First-principles data

Calculations on thermal (plasma-free) ALD of Ru on Ru(0001), Ru₃(CO)₁₂ + O₂ chemistry (doses: 10 Pa for 2 s then 100 Pa for 10 s, with 5 s purges) with a mean-field microkinetic model on optB88-vdW//rev-vdW-DF2 (worse than guessing on published processes) (remark: this model missed its lab check; the model has no sink for the precursor's carbon, so any that stays limits growth; no sign that the precursor is stable) yield an ALD process window, max. temperature (50–400 °C scanned) of 75 °C. Calculations on thermal ALD of Rh on Rh(211) from [RhCl(CO)2]2, then HCOOH (doses: 10 Pa for 2 s then 100 Pa for 10 s, with 5 s purges) with a mean-field microkinetic model on rev-vdW-DF2 (worse than guessing on published processes) (remark: this model missed its lab check; every site acts as a step edge in the model; the model has no sink for the precursor's carbon, so any that stays limits growth; no sign that the precursor is stable; rests on which adsorbates are assumed to crowd each other; by-products leave only because the model's crowding weakens their binding; the window has gaps; near this end, growth that counts as self-limited may still rise with the dose) yield an ALD process window, max. temperature (50–400 °C scanned) of 200 °C. With a mean-field microkinetic model on optB88-vdW//rev-vdW-DF2 (worse than guessing on published processes), we obtain for thermal atomic layer deposition of iridium on Ir(111) with Ir(MeCp)(cod) as precursor and H₂O₂ as co-reactant (doses: 10 Pa for 2 s then 100 Pa for 10 s, with 5 s purges, cod: 1,5-cyclooctadiene) (remark: this model missed its lab check; the model has no sink for the precursor's carbon, so any that stays limits growth; no sign that the precursor is stable; near this end, the outcome rests on a by-product's vapour pressure, which is very unsure; near this end, etching may be this functional's error) an ALD process window, max. temperature (50–400 °C scanned) of 375 °C.